Computed values

Calculations on the (010) surface of MoBe (space group Cmcm) with r²SCAN yield a surface energy of 3.00 J/m^2.
Calculations on a (1 0 5) slab of tetragonal YSi2 with r2SCAN+rVV10 yield a surface energy of 0.73 J/m^2.
Calculations on the Y-Ni-Rh compound Y2Ni3Rh (space group R-3m) with r²SCAN yield a calculated density of 8.05 g cm⁻³, an energy above the convex hull of competing phases of 36 meV per atom, a cohesive energy (E_coh) of 5.09 eV per atom and a total DOS at the Fermi energy of 0.98 per eV per atom.
With r2SCAN+rVV10, we obtain for a (1 1 -3) slab of Ca-Pt-Sn compound Ca2Pt2Sn (space group C2/c) an E_vac − EF of 3.54 eV.
With HSE06, we obtain for Gd15Cu16SbO48 (space group Cm) (remark: the magnetic order is undecided) a site magnetic moment (max.) of 6.88 μB and a saturation magnetic polarisation Js of 0.83 T.
With r²SCAN, we obtain for a (10-10) slab of gold gallium oxide AuGaO2 (space group P6_3/mmc) (remark: on (10−10), N next to Ga, H to O) a NH3 dissociation barrier relative to the adsorbed molecule at the r2SCAN level of 0.94 eV, a final-state energy for NH3 dissociation onto adjacent sites (r2SCAN) of -0.20 eV and a DFT-r2SCAN transition-state energy for bond cleavage in NH3 of -0.172 eV.
Calculations on the nickel tin sulfide NiSnS (space group P2_13) with r²SCAN (remark: another defect is cheaper) yield a lowest E_f (antisite pair) of 3.74 eV.
With HSE06, we obtain for Ba3GaN3 (space group P63/m) a calculated minimum direct band gap of 1.28 eV and a calculated band gap in the presence of spin-orbit coupling of 1.17 eV.
Calculations on Ba7GeTa32O88 (space group P312) with r²SCAN yield a magnetization M of 0.00 μB per atom.
Calculations on AgSi29N40 (space group P1) with r²SCAN yield a magnetization M of 0.00 μB per atom.
With r2SCAN+rVV10, we obtain for BaAl(BO3)F2 (space group P-62c) a B0 of 85 GPa.
With PBEsol, we obtain for Cu2SnSeS2 (space group Imm2) an atomic volume of 20.5 Å3/atom.